Calculated properties

According to HISS, Sr3Pd2Ge4 (strontium palladium germanide) in C2/m, monoclinic has a theoretical band gap of 0.00 eV.
According to DFT (r2SCAN), the (110) face of Pd2P (palladium phosphide) in Fm-3m, cubic (10.0 Å film) has a theoretical band gap of 0.00 eV.
At the DFT (r2SCAN) level, BaZnTiSe4 in P4/nbm shows a theoretical band gap of 2.01 eV.
At the HSEsol level, the (001) face of K2Pd3Te4 (potassium palladium telluride) in Fmmm, orthorhombic (6.7 Å film) shows a theoretical band gap of 1.21 eV.